crystal & symmetry & method & remark & ΔH$_f$ [eV per atom] \\
\hline
In$_2$Ga$_4$P$_3$Bi$_3$ & P3m1, No. 156 & SCAN+rVV10 & doubtful: it includes the strain energy of another functional's geometry & -0.07 \\
In4AlN4Sb & R3m & rev-vdW-DF2 & - & -0.19 \\
Zr$_5$ScRu$_2$Pt$_4$ & I4mm, No. 107 & r²SCAN+D3(BJ)+SOC & - & -0.93 \\
NbTi$_2$Ru & P4/mmm, No. 123 & DFT-PBEsol & - & -0.36 \\
Ta$_3$W$_3$Li$_4$ & Amm2, No. 38 & MACE-MPA-0 (machine-learned potential) & doubtful: it relaxed to a cell whose proportions differ from the given one's by over 8% & 0.43 \\
Mo$_4$InC$_2$As & P$\bar{6}$m2, No. 187 & DFT-HSE06 & - & -0.06 \\
InNbO4 & P2/c & DFT (LDA) & - & -2.59 \\
ScNbGe & P4/nmm, No. 129 & OFR2 & - & -0.69 \\
Cs$_2$TlInTe$_2$ & Pm, No. 6 & r²SCAN+SOC & - & -0.76 \\
LaLuNb$_2$S$_8$ & I$\bar{4}$, No. 82 & r²SCAN+D3(BJ)-ATM & doubtful: it includes the strain energy of another functional's geometry & -1.55 \\
MgIn$_2$SnO$_6$ & P$\bar{3}$m1, No. 164 & r²SCAN+D3(BJ) & - & -1.86 \\
CsTaOBr4 & C2 & DFT (LDA) & doubtful: it includes the strain energy of another functional's geometry & -1.88 \\